DFT results

Ca2FeN2 (space group I4/mmm) by r2SCAN meta-GGA -> maximum local magnetic moment 2.82 Bohr magnetons, magnetisation μ_0M 0.00 T, abs((N_↑ − N_↓)/(N_↑ + N_↓)) at E_F 0.0 %, energy change from FM to the most stable non-FM ordering -12.5 meV per magnetic atom